Compound & System & Functional & Remark & Thermochemical threshold E$_{th}$(0 K) [eV] \\
\hline
the gas-phase dissociative electron attachment e⁻ + La(NH2)(OEt)2 → La(NH2)(OEt) + OEt⁻ & - & r2SCAN-D4//ωB97X-D3(BJ) & not checked against measurements & 2.92 \\
the gas-phase dissociative electron attachment e⁻ + Co(CO)2(NO)(PMe3) → Co(CO)2(PMe3)⁻ + NO & - & ωB97M-V//ωB97X-D3(BJ) & not checked against measurements; the double hybrid and the other functionals disagree; spin-contaminated & 1.29 \\
gas-phase reaction e + TaFCl$_{4}$ → TaFCl$_{3}$ + Cl⁺ + 2e & - & CCSD(T)//ωB97X-D3(BJ) & not checked against measurements & 16.72 \\
gas-phase dissociative electron attachment e⁻ + GaMe2(SiMe3) → GaMe(SiMe3)⁻ + CH3 & - & CCSD(T)//ωB97X-D3(BJ) & not checked against measurements & 1.96 \\
gas-phase dissociative electron attachment e⁻ + NiMe2(cod) → NiMe(cod) + CH3⁻ & cod: 1,5-cyclooctadiene & ωB97M-V//ωB97X-D3(BJ) & not checked against measurements & 1.68 \\
gas-phase dissociative ionization e⁻ + Pt(CO)3(CNMe) → Pt(CO)2(CNMe) + CO⁺ + 2 e⁻ & CNMe: methyl isocyanide & B2GP-PLYP-D3(BJ)//ωB97X-D3(BJ) & not checked against measurements & 14.75 \\
the gas-phase ion-pair formation e⁻ + InBr3(NHMe2) → InBr3⁻ + HNMe2⁺ + e⁻ & - & CCSD(T)//ωB97X-D3(BJ) & not checked against measurements & 7.36 \\
gas-phase dissociative electron attachment e⁻ + Nb(SiMe3)F4 → Nb(SiMe3)F3⁻ + F & - & B2GP-PLYP-D3(BJ)//ωB97X-D3(BJ) & not checked against measurements & 4.01 \\
gas-phase ion-pair formation e⁻ + Pd(NH2)(hfac) → Pd(hfac)⁺ + NH2⁻ + e⁻ & hfac: hexafluoroacetylacetonato & ωB97M-V//ωB97X-D3(BJ) & not checked against measurements & 10.17 \\
gas-phase dissociative electron attachment e⁻ + SnCl3(NHMe) → SnCl2(NHMe) + Cl⁻ & - & CCSD(T)//ωB97X-D3(BJ) & not checked against measurements & 0.06 \\
gas-phase dissociative ionization e⁻ + MnEt(CO)4 → Mn(CO)4 + C2H5⁺ + 2 e⁻ & - & PBE0-D3(BJ)//ωB97X-D3(BJ) & not checked against measurements; a ground state's spin is unsure & 10.56 \\
gas-phase dissociative electron attachment e⁻ + Sn(OH)(Me-amd) → Sn(OH)⁻ + Me-amd & Me-amd: N,N'-dimethylacetamidinato & CCSD(T)//ωB97X-D3(BJ) & not checked against measurements & 2.72 \\
gas-phase ion-pair formation e⁻ + Y(NMe2)2(OH) → Y(NMe2)2⁺ + OH⁻ + e⁻ & - & B2GP-PLYP-D3(BJ)//ωB97X-D3(BJ) & not checked against measurements & 8.79 \\
process ZrCl$_{3}$(NiPr$_{2}$)(g) + e⁻ → ZrCl$_{3}$(g) + NiPr$_{2}$⁺(g, rearranged) + 2e⁻ & - & PBE0-D3(BJ)//ωB97X-D3(BJ) & not checked against measurements & 8.52 \\
the gas-phase dissociative electron attachment e⁻ + Ge(allyl)2 → Ge(allyl) + allyl⁻ & - & CCSD(T)//ωB97X-D3(BJ) & not checked against measurements & 1.64 \\
gas-phase dissociative ionization e⁻ + NbCl4(NEtMe) → NbCl3(NEtMe)⁺ + Cl + 2 e⁻ & - & PBE0-D3(BJ)//ωB97X-D3(BJ) & not checked against measurements & 9.94 \\
the gas-phase dissociative electron attachment e⁻ + Cr(CO)5(SMe2) → Cr(CO)5⁻ + Me2S & - & B2GP-PLYP-D3(BJ)//ωB97X-D3(BJ) & not checked against measurements; spin-contaminated & -0.03 \\
gas-phase ion-pair formation e⁻ + ScCl2(NEt2) → ScCl(NEt2)⁺ + Cl⁻ + e⁻ & - & ωB97M-V//ωB97X-D3(BJ) & not checked against measurements & 7.45 \\
gas-phase dissociative ionization e⁻ + BMe2(Me-amd) → BMe2⁺ + Me-amd + 2 e⁻ & Me-amd: N,N'-dimethylacetamidinato & B2GP-PLYP-D3(BJ)//ωB97X-D3(BJ) & not checked against measurements & 11.17 \\
the gas-phase dissociative ionization e⁻ + ScCl3(NHMe2) → ScCl2(NHMe2) + Cl⁺ + 2 e⁻ & - & CCSD(T)//ωB97X-D3(BJ) & not checked against measurements & 18.47 \\
gas-phase ion-pair formation e⁻ + SeMe(OtBu) → SeMe⁻ + OtBu⁺ (rearranged) + e⁻ & - & ωB97M-V//ωB97X-D3(BJ) & not checked against measurements & 6.43 \\
gas-phase dissociative electron attachment e⁻ + YCl2(NMe2) → YCl(NMe2)⁻ + Cl & - & CCSD(T)//ωB97X-D3(BJ) & not checked against measurements & 4.16 \\
gas-phase ion-pair formation e⁻ + Al(CH2tBu)Cl2 → AlCl2⁻ + CH2tBu⁺ (rearranged) + e⁻ & - & CCSD(T)//ωB97X-D3(BJ) & not checked against measurements & 7.71 \\
gas-phase dissociative ionization e⁻ + Co(CO)2(NO)(PMe3) → Co(CO)2(NO)⁺ + PMe3 + 2 e⁻ & - & r2SCAN-D4//ωB97X-D3(BJ) & not checked against measurements & 10.31 \\
gas-phase dissociative ionization e⁻ + ZrCl3(hmds) → ZrCl2(hmds)⁺ (rearranged) + Cl + 2 e⁻ & hmds: bis(trimethylsilyl)amido & B2GP-PLYP-D3(BJ)//ωB97X-D3(BJ) & not checked against measurements & 10.59 \\
gas-phase ion-pair formation e⁻ + MnCp(CO)(NH3) → Mn(CO)(NH3)⁺ + Cp⁻ + e⁻ & - & PBE0-D3(BJ)//ωB97X-D3(BJ) & not checked against measurements; a ground state's spin is unsure & 6.83 \\
gas-phase dissociative electron attachment e⁻ + Ti(OMe)3(OSiMe3) → Ti(OMe)2(OSiMe3)⁻ + OCH3 & - & PBE0-D3(BJ)//ωB97X-D3(BJ) & not checked against measurements & 3.80 \\
gas-phase dissociative electron attachment e⁻ + AlMe2(CH2tBu) → AlMe(CH2tBu) + CH3⁻ & - & CCSD(T)//ωB97X-D3(BJ) & not checked against measurements & 3.47 \\
gas-phase ion-pair formation e⁻ + TeMe(OSiMe3) → TeMe⁻ + OSiMe3⁺ (rearranged) + e⁻ & - & CCSD(T)//ωB97X-D3(BJ) & not checked against measurements & 7.21 \\
gas-phase dissociative ionization e⁻ + TiPh(OMe)3 → Ti(OMe)3 + Ph⁺ + 2 e⁻ & - & B2GP-PLYP-D3(BJ)//ωB97X-D3(BJ) & not checked against measurements & 11.22 \\
gas-phase dissociative ionization e⁻ + MoO$_{2}$Cl$_{2}$(thf) → MoOCl$_{2}$(thf)⁺ + O + 2 e⁻ & thf: tetrahydrofuran & ωB97M-V//ωB97X-D3(BJ) & not checked against measurements & 12.56 \\
gas-phase dissociative ionization e⁻ + BMe2(tBu) → BMe(tBu) + CH3⁺ + 2 e⁻ & - & r2SCAN-D4//ωB97X-D3(BJ) & not checked against measurements & 14.21 \\